crystal	space group	functional	average distance from the Sc site to its 12 nearest neighbors [Å]
ScLa$_2$	C2/c	PBEsol	3.508